DFT results

compound  symmetry  case  theory  remark  result
ordered Sr₀.₅Ca₀.₅Se₀.₅S₀.₅  R3m  -  r²SCAN+rVV10  without LO-TO splitting  maximum zone-center phonon frequency (no LO-TO splitting) 239 1/cm
potassium lithium bismuth oxide (KLi₆BiO₆)  R3̄m  at 600 K  r²SCAN  -  single-grain lattice thermal conductivity κl (a axis, 100 nm grain) 2.8 W m⁻¹ K⁻¹; lattice thermal conductivity along the b axis within a single 100 nm grain 2.8 W m⁻¹ K⁻¹; κL ∥ c (within one 100 nm grain) 3.3 W m⁻¹ K⁻¹